Computed values

B2 AlCo, +3% shear strain between [001] and [110] / r²SCAN / mean density of states in a window of roughly ±0.2 eV centred on EF 0.398 states/eV per atom / ⟨vF⟩ 3.123 10⁵ m/s / strain-induced change in total energy 5.070 meV per atom / shear stress σs 4.872 GPa
AlV3 (#123), -2.4% biaxial strain in the (100) plane, other dimensions held / LDA / mean density of states in a window of roughly ±0.2 eV centred on EF 0.755 states/eV per atom / ⟨vF⟩ 2.741 10⁵ m/s
Al5Rh4Nb (#123) / BEEF-vdW / mean atomic volume 14.3 A^3/atom
Pt5YTe (#123) / PET-OMat-S (machine-learned potential) / mean atomic volume 18.7 A^3/atom